DFT results

Compound  Case  Theory  Remark  Final-state energy relative to the isolated neutral site and gas-phase H2O [eV]
V_O near the SiO2/Al0.25Ga0.75N interface on the polar faces of Al0.25Ga0.75N  3.0 Å into the amorphous SiO2 from interface 1, the metal face, (0001), of Al0.25Ga0.75N against SiO2, total charge 0, reaction: Si-Si + H2O → Si-OH + H-Si  HSE06  one path at one site in one model; may include a change elsewhere in the stack; not checked against measurements  -0.57